First-principles data

| formula | space group | theory | site moments (Ti) [μB] | site moments (S) [μB] |
|---|---|---|---|---|
| trigonal Ti3SBr7 | #156 | r²SCAN+U+rVV10 | 0.85 | -0.04 |